compound	space group	theory	modulus of rigidity (Hill average) [GPa]	polycrystalline Young's modulus (Hill) [GPa]	single-crystal elastic constant C11 [GPa]	single-crystal elastic constant C12 [GPa]	single-crystal elastic constant C44 [GPa]	Poisson's ratio (Hill)	lab value
alpha-CsCl	No. 221	DFT-PBEsol	10.85	27.23	37.60	8.99	9.01	0.255	shear modulus 9.91 GPa (CsCl type, 293 K, Hill average from single-crystal constants, ultrasonic pulse), Young's modulus 25 GPa (cubic, polycrystal, 293 K), C11 36.44 GPa (single crystal, 298 K), C12 9.2 GPa (CsCl structure, single crystal, 298 K, adiabatic, ultrasonic), C44 8.04 GPa (CsCl type, single crystal, 298 K, adiabatic), Poisson's ratio 0.27 (cubic, 293 K, polycrystal average from single-crystal data)